BiSbSeTe2, free-standing 2D crystal; hybrid DFT (HSE06); calculated band-gap energy: 1.06 eV
w-InN, at a pressure of 3 GPa; HSE06+SOC; calculated band-gap energy: 0.65 eV [experiment: InN (P63mc) at ambient pressure: band gap 0.7 eV (300 K, direct)]
Sc2AlBN4 (P3m1, no. 156), at a pressure of 8 GPa; DFT-LDA; calculated band-gap energy: 2.39 eV
t-ZrO2; GW (G0W0 from PBE); calculated band-gap energy: 5.51 eV [experiment: band gap 5.8 eV (tetragonal)]
GeSi2N4 (P2_1/m, no. 11), biaxial ε_∥ = -3%, (001) plane; DFT (PBE); calculated band-gap energy: 3.69 eV
CsTlCl2 (P-3m1, no. 164); PBE0@PBE; calculated band-gap energy: 5.26 eV
rutile HfO2 (P4_2/mnm, no. 136); HSE06@PBE; calculated band-gap energy: 5.70 eV [experiment: HfO2 (phase not stated): band gap 5.8 eV (approximate)]
MoSeTe (R3m), +1.2% biaxial strain in the (0001) plane; GW (G0W0 from PBEsol); calculated band-gap energy: 0.80 eV
Ge3Si3N8 (R3), +1.6% biaxial strain in the (0001) plane, other dimensions held; HSE06@PBE; calculated band-gap energy: 4.24 eV
InScO3 (P63/mmc); hybrid DFT (HSE06); calculated band-gap energy: 3.95 eV
CdZnGeO4 (Imma), +0.5% biaxial strain in the (010) plane; DFT (PBEsol); calculated band-gap energy: 0.71 eV
chloromagnesite (MgCl2); GW (G0W0 from PBE); calculated band-gap energy: 8.14 eV [experiment: band gap 9.2 eV]
ordered Sn0.1Si0.9 (R3m, no. 160); GFN1-xTB (tight binding) (remark: doubtful: the gap is so narrow that the bands may be crossed or inverted); calculated band-gap energy: 0.12 eV
CoNiAl2 (P4/mmm, no. 123), [100], [001] shear strain component = +1.5%; DFT (PBE); calculated band-gap energy: 0.00 eV
LaHO2 (P2_1/m, no. 11), -4.5% biaxial strain parallel to (001), zero out-of-plane strain; DFT (PBEsol); calculated band-gap energy: 4.05 eV
ScAlO3 (R3m, no. 160); hybrid DFT (HSE06); calculated band-gap energy: 5.98 eV